Computed values

Formula  Symmetry  System  Functional  Remark  Result
amorphous phase of SnO2  -  reaction Sn-O + HCl → Sn-Cl + H-O of one molecule with one Sn-O bond, mean over 3 typical bonds  r2SCAN+rVV10  this method missed its lab check on reaction energies; a learned potential made the glass; the search is unsure in glasses with a metal; many such bonds gave no path; at some sites the attacked bond doesn't fully break; at some sites it includes a lasting rearrangement of the glass  energy change on reaction, starting from the free gas and the gas-free glass (negative when favoured) 2.19 eV
clean Cu2O(111) slab  -  C atom (bonded to O and 2 C) of intact adsorbed hexafluoroacetylacetone (enol), coverage 0.81 per nm²  r2SCAN on r2SCAN+rVV10 geometries  another termination may be more stable; the surface is metastable, as it has a lower form; includes a rearrangement of the slab; at best metastable, as a reacted form is lower  C Bader charge (ground state) 0.92 e
gaseous Mg(OMe)2  -  name: dimethoxomagnesium  binary-encounter-Bethe (BEB) theory on G0W0 levels//ωB97X-D3(BJ)  not checked against measurements  total cross section for ionization by electron impact at 10 eV 0.0200 Å²; total cross section for ionization by electron impact at 12 eV 0.797 Å²; total cross section for ionization by electron impact at 15 eV 1.95 Å²; total cross section for ionization by electron impact at 20 eV 4.76 Å²; total cross section for ionization by electron impact at 30 eV 8.67 Å²; total cross section for ionization by electron impact at 50 eV 12.0 Å²
a 5-atom Zn cluster on bare MgO(100)  -  lowest flat-lying form  r2SCAN+rVV10  -  shortest Zn-Zn internuclear distance in the cluster 2.48 angstrom; minimum distance to surface O atoms 2.29 angstrom; qB(cluster) -0.19 e; cluster net spin magnetic moment from Hirshfeld analysis 0.0 μ_B; E_adh, frozen free-cluster reference (positive = bound) 1.88 eV
elementary step N2O* → NO* + N* on Mo(110) precovered with 2.3 cyclopentadienyl groups per nm²  -  1.75 nm² cell  harmonic transition-state theory on optB88-vdW//rev-vdW-DF2  the same calculation in rev-vdW-DF2 missed its lab check on clean surfaces' barriers; an adsorbed state may be short-lived; it may split as it lands  base-10 logarithm of the forward reaction rate constant in s⁻¹ at 200 °C 8.5; base-10 logarithm of the forward reaction rate constant in s⁻¹ at 300 °C 9.3; base-10 logarithm of the forward reaction rate constant in s⁻¹ at 400 °C 9.9
AlRu  Pm-3m, #221  randomly distributed Mg_Ru substitutional defects, 2.8 per 100 lattice sites, or 6% of the Ru sites, atoms at rest, averaged over directions  PBEsol + Kubo-Greenwood  -  electrical resistivity in the T → 0 limit 23.6 μΩ cm; ratio of residual resistivity ρ0 to defect content 8.3 μΩ cm per % of sites
Ga-doped wurtzite Zn0.67Mg0.33O with Ga on 8.33% of cation sites and charge-compensating vacancies on 4.17% of cation sites  -  stress-free, one quasi-random Zn26Mg16Ga4O48 cell, single domain  HSE06  the same calculation in r2SCAN+rVV10 missed its lab check  piezoelectric strain constant d33 18.6 pm/V; piezoelectric strain constant d31 -7.5 pm/V; piezoelectric strain constant d15 -8.8 pm/V; effective d33,f of a film clamped by its substrate, along c 9.86 pm/V
bare rutile TiO2(110)  -  O atom (in OH; bonded to H, and to Ti of the surface) of the adsorbed product of the step H2O → OH* + H* (H2O dissociates at a bond to H), coverage 0.87 per nm²  r2SCAN ΔSCF on r2SCAN+rVV10 geometries  not checked against measurements; the product may have lower forms  XPS chemical shift of O 1s vs. O bonded to 2 H in H2O(g) -2.84 eV; O 1s initial-state shift vs. O bound to 2 H in H2O(g) 0.97 eV; core-hole screening part of the O 1s CLS relative to O coordinated to 2 H in an isolated H2O molecule -3.81 eV
gaseous GeOI2  -  name: diiodooxogermanium  G0W0@ωB97X-D3(BJ)//ωB97X-D3(BJ)  not checked against measurements  ionization energy of occupied level 10, counted from the highest, degenerate levels grouped 22.1 eV; ionization energy of occupied level 11, counted from the highest, degenerate levels grouped 22.7 eV; ionization energy of occupied level 12, counted from the highest, degenerate levels grouped 28.0 eV
α-cristobalite SiO2(101) with 4.9 single silanols per nm²  -  reaction O-Co(iPr-amd)* + H2O → O-Co(OH)* + HiPr-amd (co-reactant's ligand exchange; following O-H* + Co(iPr-amd)2 → O-Co(iPr-amd)* + HiPr-amd; the grafted Co is bonded to one O and one OH of the surface; iPr-amd = N,N'-diisopropylacetamidinato), 1.63 nm² cell  r2SCAN+rVV10  the reference surface isn't in its lowest form; the reference surface relaxed to a lower form  length of the newly formed Co-O bond in the product 1.76 angstrom
third intermediate in the aqueous cleavage of the Si-Si bond of SiF3-Si(OH)3 (a cluster model of silicon) by HF2⁻  -  3 further explicit waters, etchant at 1 mol/L, associative path; at this point: with the bond broken and a new group on the center  ωB97M-V/SMD//B3LYP-D4  -  IAO charge on the central Si atom 2.10 e; IAO charge q(Si) of the leaving atom 0.84 e
bare Cu(111)  -  O atom (bonded to C, and to Cu of the surface; accepting an H bond from O) of intact adsorbed 2,2,6,6-tetramethyl-3,5-heptanedione (enol), coverage 0.67 per nm²  r2SCAN+rVV10  -  O–C bond length 1.27 angstrom; O(adsorbate)-Cu(surface) bond distance 2.34 angstrom; H···A distance as acceptor A in O–H···A 1.55 angstrom; height along the surface normal, measured from the adsorbate-free slab's topmost heavy atom 2.5 angstrom